First-principles data

SrPbHf2Se6 (Amm2)
functional: MACE-MPA-0 (machine-learned potential)
ΔEf: -1.21 eV atom⁻¹

Hg2Zn3S4Se (R3m)
functional: PET-MAD-S 1.6 (machine-learned potential)
ΔEf: -0.64 eV atom⁻¹

ScVAlAs (Pm)
functional: GGA-PBE
remark: doubtful: it includes the strain energy of another functional's geometry
ΔEf: -0.38 eV atom⁻¹

Ba2SnPbO6 (I4/m)
functional: optB88-vdW
ΔEf: -2.20 eV atom⁻¹